Computed values

- In4As3Sb (R3m): PBEsol volume 30 Å³/atom